Computed values

1. C15 TaV2 (Fd-3m), +2% [001] uniaxial strain, lateral dimensions fixed: r²SCAN (remark: without LO-TO splitting) highest Γ-point phonon frequency 344 cm⁻¹
2. NbTa2O6 (P-3m1), biaxial ε∥ = -1.2%, (0001) plane: GGA-PBE (remark: without LO-TO splitting) highest Γ-point phonon frequency 598 cm⁻¹
3. ordered WS1.5Se0.5 (P-3m1), biaxial ε∥ = -1.2%, (0001) plane: GFN1-xTB (tight binding) (remark: without LO-TO splitting) highest Γ-point phonon frequency 455 cm⁻¹
4. rock-salt ZrN (Fm-3m), -0.8% uniaxial strain along [110]: rev-vdW-DF2 (remark: without LO-TO splitting) highest Γ-point phonon frequency 500 cm⁻¹